Calculated properties

Task: estimate the r2SCAN result for polar orthorhombic Hf0.5Zr0.5O2 (space group Pca2_1) with 9.38% of the cations replaced by Y and 9.38% by V (fully relaxed, one Hf13Zr13Y3V3O64 special quasirandom structure (SQS), single-domain, x_1 along the long axis and x_3 along P, with P referenced to fluorite) (remark: not checked against measurements; the polar phase is strongly distorted; uncertain, as one strain is very soft).
Answer: piezoelectric strain coefficient d31 -11.8 pm/V, piezoelectric strain coefficient d32 -6.5 pm/V, piezoelectric strain coefficient d15 -73.5 pm/V and piezoelectric strain coefficient d24 8.6 pm/V

Q: What does HSE06 give for polar orthorhombic HfO2 (space group Pca2_1) with 6.25% of the cations replaced by La and 6.25% by V (fully relaxed, one Hf28La2V2O64 special quasirandom structure (SQS), single-domain, x_1 along the long axis and x_3 along P, with P referenced to fluorite) (remark: not checked against measurements; uncertain, as one strain is very soft)?
A: The piezoelectric strain coefficient d31 is -6.4 pm/V, the piezoelectric strain coefficient d32 is -1.7 pm/V, the piezoelectric strain coefficient d15 is 15.2 pm/V and the piezoelectric strain coefficient d24 is 11.9 pm/V.